DFT results

Q: What does r2SCAN meta-GGA give for an iron atom occupying a zinc lattice site in LiNbO3-type ZnGeO$_{3}$ (No. 161) (1-in-8 replacement) (remark: doubtful: the run may have ended in a false, metastable or unconverged electronic or spin state)?
A: The theoretical largest eigenvalue gap in the neighborhood of the Fermi level is 1.524 eV and the theoretical energy gap between occupied and unoccupied states is 0.000 eV.